Computed values

Calculations on a Mn-on-Cu substitution (Mn(Cu)) (site 1 of 3) in Co3AgCu3 (P63mc, no. 186) (Mn doping level: 16.7%) with DFT-PBEsol yield a D(E) averaged from about 0.4 eV below to about 0.4 eV above E_F of 0.807 states/eV per atom, a spin polarization ratio near the Fermi energy of -30.84 %, a total magnetic moment per cell of 9.185 Bohr magnetons and a maximum local spin moment of 1.638 Bohr magnetons. With DFT-r2SCAN, we obtain for a neutral Si vacancy defect (Vac(Si)) (site 2 of 3) in TiNbNi2Si4 (P4mm, no. 99) (32-atom simulation cell) a D(E) averaged from about 0.4 eV below to about 0.4 eV above E_F of 0.599 states/eV per atom. Calculations on AgCu6In (P-6m2, no. 187) with r2SCAN+D3(BJ) yield a D(E) averaged from about 0.4 eV below to about 0.4 eV above E_F of 0.247 states/eV per atom. With r2SCAN+D3(BJ), we obtain for Ta2ZnCl6 (C2/m) (remark: doubtful: the average over energy may be far from the value at the Fermi level itself, and can even change the other way) a D(E) averaged from about 0.4 eV below to about 0.4 eV above E_F of 0.218 states/eV per atom. With AM05, we obtain for ScGeO (P4/nmm) a D(E) averaged from about 0.4 eV below to about 0.4 eV above E_F of 0.196 states/eV per atom. Calculations on Mo2V2S7Se (P1, no. 1) with DFT-r2SCAN yield a D(E) averaged from about 0.4 eV below to about 0.4 eV above E_F of 0.514 states/eV per atom. With DFT-PBEsol, we obtain for Hf2TiTaN (P4/mmm, no. 123) a D(E) averaged from about 0.4 eV below to about 0.4 eV above E_F of 0.744 states/eV per atom. Calculations on MoRh2Ni (Amm2, no. 38) with HSE12 yield a D(E) averaged from about 0.4 eV below to about 0.4 eV above E_F of 0.447 states/eV per atom. With optB88-vdW, we obtain for Lu substituting for Mo in alpha-MoB2 (P6/mmm) (25% Lu) a D(E) averaged from about 0.4 eV below to about 0.4 eV above E_F of 0.412 states/eV per atom. Calculations on Pd substituting for Cu (site 4 of 5) in SrMgCu10 (Pmmm) (1 in 40) with DFT-PBEsol yield a D(E) averaged from about 0.4 eV below to about 0.4 eV above E_F of 0.349 states/eV per atom. With optB88-vdW, we obtain for Ti6Ir7Al16 (Fm-3m) (remark: doubtful) a D(E) averaged from about 0.4 eV below to about 0.4 eV above E_F of 0.522 states/eV per atom. Calculations on a W-on-Co substitution (W(Co)) (6-fold site) in Hf4Co7Ge6 (Im-3m, no. 229) (1-in-14 replacement) with DFT (LDA) yield a D(E) averaged from about 0.4 eV below to about 0.4 eV above E_F of 0.493 states/eV per atom. With DFT-HSE06, we obtain for Ta substituting for V (site 1 of 7) in V15Mn (Cmmm) (1 in 30) (remark: doubtful: it relaxed to a cell whose proportions differ from the given one's by over 8%) a D(E) averaged from about 0.4 eV below to about 0.4 eV above E_F of 0.988 states/eV per atom. With DFT-PBEsol, we obtain for a neutral Si vacancy defect (Vac(Si)) (next to 8 Mo and 2 Si) in TaMo4Si3 (C2/c, no. 15) (32-atom simulation cell) a D(E) averaged from about 0.4 eV below to about 0.4 eV above E_F of 0.630 states/eV per atom. Calculations on TiCrCo10 (P1) with OFR2 (remark: doubtful) yield a D(E) averaged from about 0.4 eV below to about 0.4 eV above E_F of 1.070 states/eV per atom, a spin polarization ratio near the Fermi energy of -27.06 % and a maximum local spin moment of 1.846 Bohr magnetons. Calculations on Au5In6Sb4 (P1, no. 1) with DFT-PBEsol yield a D(E) averaged from about 0.4 eV below to about 0.4 eV above E_F of 0.380 states/eV per atom. With DFT (LDA), we obtain for Cs4IrS2O2 (P-1, no. 2) a D(E) averaged from about 0.4 eV below to about 0.4 eV above E_F of 0.555 states/eV per atom and a spin polarization ratio near the Fermi energy of 33.09 %. With DFT-HSE06, we obtain for a Ge-on-Si substitution (Ge(Si)) in U3Si (I4/mcm, no. 140) (Ge doping level: 25%) a D(E) averaged from about 0.4 eV below to about 0.4 eV above E_F of 1.101 states/eV per atom. With HSE06+D3(BJ), we obtain for As3Se2 (R-3m, no. 166) a D(E) averaged from about 0.4 eV below to about 0.4 eV above E_F of 0.355 states/eV per atom. With DFT-PBEsol, we obtain for V3B2 (P4/mbm) a D(E) averaged from about 0.4 eV below to about 0.4 eV above E_F of 0.395 states/eV per atom. Calculations on β-Mn-type Mo3Al2C with DFT (LDA) yield a D(E) averaged from about 0.4 eV below to about 0.4 eV above E_F of 0.673 states/eV per atom. Calculations on a neutral interstitial N atom (N(i)) in Ir3CuAl4 (P4/mmm, no. 123) (32-atom simulation cell) with SOGGA (remark: doubtful: the average over energy may be far from the value at the Fermi level itself, and can even change the other way) yield a D(E) averaged from about 0.4 eV below to about 0.4 eV above E_F of 0.221 states/eV per atom. With HISS, we obtain for a Mn-on-Sc substitution (Mn(Sc)) in Sc2IrNi3 (R-3m, no. 166) (1-in-8 replacement) a D(E) averaged from about 0.4 eV below to about 0.4 eV above E_F of 0.298 states/eV per atom, a spin polarization ratio near the Fermi energy of 25.51 %, a total magnetic moment per cell of 15 Bohr magnetons and a maximum local spin moment of 4.507 Bohr magnetons. With r2SCAN+rVV10, we obtain for a neutral native Mo interstitial (Mo(i)) in TaMo3S7Te (P3m1, no. 156) (36-atom simulation cell) a D(E) averaged from about 0.4 eV below to about 0.4 eV above E_F of 0.253 states/eV per atom. Calculations on B20 TcSi with AM05 yield a D(E) averaged from about 0.4 eV below to about 0.4 eV above E_F of 0.690 states/eV per atom. With DFT-HSE06, we obtain for LaRuGe3 (I4mm, no. 107) a D(E) averaged from about 0.4 eV below to about 0.4 eV above E_F of 0.308 states/eV per atom. With r2SCAN+SOC, we obtain for a Pd-on-Ag substitution (Pd(Ag)) in Ca3Ag2Al7 (R-3m, no. 166) (1-in-8 replacement) a D(E) averaged from about 0.4 eV below to about 0.4 eV above E_F of 0.370 states/eV per atom. Calculations on a P-on-Te substitution (P(Te)) in ZrInTe (P4/nmm, no. 129) (1-in-8 replacement) with DFT (LDA) yield a D(E) averaged from about 0.4 eV below to about 0.4 eV above E_F of 0.552 states/eV per atom. With HSE06+D3(BJ), we obtain for a Sc-on-Hf substitution (Sc(Hf)) in 1T-HfTe2 (1-in-9 replacement) (remark: doubtful) a D(E) averaged from about 0.4 eV below to about 0.4 eV above E_F of 0.138 states/eV per atom. Calculations on Ba2Au (I41/amd, no. 141) with DFT-PBEsol yield a D(E) averaged from about 0.4 eV below to about 0.4 eV above E_F of 0.870 states/eV per atom. With DFT-HSE06, we obtain for a neutral S vacancy defect (Vac(S)) (site 1 of 2) in Zr2InS4 (P2/m, no. 10) (28-atom simulation cell) a D(E) averaged from about 0.4 eV below to about 0.4 eV above E_F of 0.307 states/eV per atom. Calculations on Sr2Pd4P3 (I-4m2) with DFT-HSE06 yield a D(E) averaged from about 0.4 eV below to about 0.4 eV above E_F of 0.289 states/eV per atom.